Computed values

* amorphous SiO<sub>2</sub> with 4.1×10¹⁴ OH/cm², reaction O-H* + HfI4 → O-HfI3* + HI at a full inhibitor layer of acetic acid (bound by AcOH + OH* → C2H3O2* + H2O; 3.4 per nm²), 1.45 nm² cell, gas at 10 Pa: transition-state theory on ωB97M-V//r²SCAN+rVV10 (remark: not checked against measurements; one patch of a glass that a learned potential made; the slab has a lower form; with estimated vibrations) Arrhenius activation energy of the gaseous product's desorption step, 250 °C 0.45 eV, lg(k<sub>des</sub>/s⁻¹) for gaseous product desorption, T = 250 °C 10.9